{"compound": "Sn₃Se₄", "space_group": "R3̄m, no. 166", "method": "r²SCAN+rVV10", "compression modulus [GPa]": 39}